Simulation summary

monoclinic AlNbO4 was studied in DFT-r2SCAN, where its hole eff. mass (35° from a) equals 6.5 mₑ, its m*_h,b equals 6.9 mₑ and its effective mass of holes at 35° to the ab-plane normal equals 8.6 mₑ. FrY(BH4)4 (I41/a, tetragonal) was studied in DFT-r2SCAN, where its in-plane (ab) hole effective mass equals 9.5 mₑ and its m_h* (∥ c) equals 11 mₑ. Within r2SCAN+U+rVV10, V2BrCl3 (C2/m) is found to have a m*_h,b of 3.1 mₑ and a m_h* (∥ c) of 6.2 mₑ. CeAs2O6F2 (P-3m1) was studied in r2SCAN+rVV10, where its in-plane (ab) hole effective mass equals 2.4 mₑ and its m_h* (∥ c) equals 4.9 mₑ. Within DFT-r2SCAN, UO2Cl2 (Pnma, orthorhombic) is found to have a m*_h,b of 0.52 mₑ, a m_h* (∥ c) of 3.8 mₑ and an effective mass of holes in the a direction of 6.7 mₑ. SrF2 (P-62m, hexagonal) was studied in DFT-r2SCAN, where its in-plane (ab) hole effective mass equals 7.2 mₑ and its m_h* (∥ c) equals 3.8 mₑ. olivine-type Ca2SiS4 was studied in DFT-r2SCAN, where its m*_h,b equals 1.0 mₑ, its m_h* (∥ c) equals 1.4 mₑ and its effective mass of holes in the a direction equals 24 mₑ. Ti2CoRhBi2 (Pm, monoclinic) was studied in DFT-r2SCAN, where its m*_h,b equals 0.74 mₑ, its hole eff. mass (4° from a) equals 0.99 mₑ and its effective mass of holes at 4° to the ab-plane normal equals 4.3 mₑ. Within DFT-r2SCAN, Na2MnHfS4 (P2/m, monoclinic) is found to have a m*_h,b of 0.77 mₑ, a hole effective mass at 6° from [101] of 2.2 mₑ and a hole effective mass at 2° from [10−1] of 8.4 mₑ. Within r2SCAN+rVV10, Rb2BiHBr6 (Cm, monoclinic) is found to have an effective mass of holes at 16° to the ab-plane normal of 1.1 mₑ, a hole eff. mass (16° from a) of 1.4 mₑ and a m*_h,b of 8.4 mₑ. Within r2SCAN+rVV10, Ba8SrSb6 (R-3, rhombohedral) is found to have an in-plane (ab) hole effective mass of 0.96 mₑ and a m_h* (∥ c) of 0.17 mₑ. AgPtIO6 (P-31c, trigonal) was studied in DFT-r2SCAN, where its in-plane (ab) hole effective mass equals 3.1 mₑ and its m_h* (∥ c) equals 1.2 mₑ.